First-principles data

With GGA-PBEsol, we obtain for Al2Ga3InN6 (Cm) (+1% uniaxial strain along [100]) a longest In bond length in the first coordination shell of 2.136 Å and a mean lateral strain ε_lat of -0.268 %.

With GGA-PBE, we obtain for InAlN2 (Pmn21) (-1.5% biaxial strain in the (001) plane) a longest In bond length in the first coordination shell of 2.178 Å and a relative change in the (001) interplanar spacing of 1.034 %.

With LDA, we obtain for In6AlAs4Sb3 (Imm2) (-0.5% biaxial strain in the (001) plane) a longest In bond length in the first coordination shell of 2.761 Å and a relative change in the (001) interplanar spacing of 0.575 %.

With GGA-PBE, we obtain for InCu3O2 (P2) (+1.2% uniaxial strain along [100]) a longest In bond length in the first coordination shell of 2.568 Å and a mean lateral strain ε_lat of -0.606 %.

Calculations on Al2GaIn3N6 (Cm) (+1.2% biaxial strain in the (001) plane) with GGA-PBEsol yield a longest In bond length in the first coordination shell of 2.205 Å and a relative change in the (001) interplanar spacing of -1.021 %.

With GGA-PBEsol, we obtain for In5Co2Zr4 (P2/m) (+1.5% biaxial strain in the (001) plane) a longest In bond length in the first coordination shell of 3.303 Å and a relative change in the (001) interplanar spacing of -1.074 %.

Calculations on Sn2InAu9 (P2) (+2.4% biaxial strain in the (001) plane) with r²SCAN yield a longest In bond length in the first coordination shell of 3.180 Å and a relative change in the (001) interplanar spacing of -3.793 %.

With GGA-PBEsol, we obtain for AlInSe3 (C2/m) (+1.5% uniaxial strain along [100]) a longest In bond length in the first coordination shell of 2.702 Å and a mean lateral strain ε_lat of -0.530 %.

With GGA-PBE, we obtain for ordered In0.5GaAl0.5O3 (Cm) (+1% biaxial strain in the (100) plane) a longest In bond length in the first coordination shell of 2.240 Å and a relative change in the (100) interplanar spacing of -1.206 %.

Calculations on ordered In0.5Al0.5P0.5Sb0.5 (Pmm2) with r²SCAN yield a longest In bond length in the first coordination shell of 2.769 Å.

Calculations on ordered In0.5Ga0.5P0.5As0.5 (Pmm2) (-1.5% biaxial strain in the (001) plane) with GGA-PBE yield a longest In bond length in the first coordination shell of 2.624 Å and a relative change in the (001) interplanar spacing of 1.390 %.

With GGA-PBE, we obtain for Cu7InO4 (C2/m) (+1% uniaxial strain along [001]) a longest In bond length in the first coordination shell of 2.550 Å and a mean lateral strain ε_lat of -0.472 %.

With GGA-PBEsol, we obtain for In6P5As (Pm) (+2% biaxial strain in the (001) plane) a longest In bond length in the first coordination shell of 2.640 Å and a relative change in the (001) interplanar spacing of -1.184 %.

With GGA-PBEsol, we obtain for ordered Sc0.5In0.5N (C2/m) (+2% biaxial strain in the (001) plane) a longest In bond length in the first coordination shell of 2.374 Å and a relative change in the (001) interplanar spacing of -1.591 %.

Calculations on InCuO (Cmme) with GGA-PBEsol yield a longest In bond length in the first coordination shell of 2.338 Å.

Calculations on AlIn3Sc2N6 (Amm2) (-3% uniaxial strain along [010]) with GGA-PBEsol yield a longest In bond length in the first coordination shell of 2.501 Å and a mean lateral strain ε_lat of 0.975 %.

Calculations on ordered Al0.75In0.25N (Cm) (-0.75% uniaxial strain along [010]) with r²SCAN yield a longest In bond length in the first coordination shell of 2.120 Å and a mean lateral strain ε_lat of 0.187 %.

With GGA-PBEsol, we obtain for InCu2ScO4 (C2/m) (-3% biaxial strain in the (010) plane) a longest In bond length in the first coordination shell of 2.156 Å and a relative change in the (010) interplanar spacing of 3.139 %.

Calculations on Al5InP2As4 (Pmm2) (-1.2% biaxial strain in the (010) plane) with GGA-PBEsol yield a longest In bond length in the first coordination shell of 2.572 Å and a relative change in the (010) interplanar spacing of 0.844 %.

Calculations on In3Sc2YN6 (Cm) (+2.4% biaxial strain in the (001) plane) with GGA-PBE yield a longest In bond length in the first coordination shell of 2.474 Å and a relative change in the (001) interplanar spacing of -2.128 %.

Calculations on InSc2Y9N12 (C2/m) (+1% uniaxial strain along [001]) with GGA-PBE yield a longest In bond length in the first coordination shell of 2.444 Å and a mean lateral strain ε_lat of -0.192 %.

Calculations on ordered YSc0.5In0.5N2 (C2/m) (+2.4% uniaxial strain along [001]) with GGA-PBEsol yield a longest In bond length in the first coordination shell of 2.470 Å and a mean lateral strain ε_lat of -0.547 %.

With GGA-PBEsol, we obtain for ordered InGa0.5Al0.5O3 (Cm) (-3% uniaxial strain along [010]) a longest In bond length in the first coordination shell of 2.299 Å and a mean lateral strain ε_lat of 0.792 %.

Calculations on InSc2YN4 (Pmm2) (+2.4% biaxial strain in the (001) plane) with GGA-PBE yield a longest In bond length in the first coordination shell of 2.439 Å and a relative change in the (001) interplanar spacing of -1.169 %.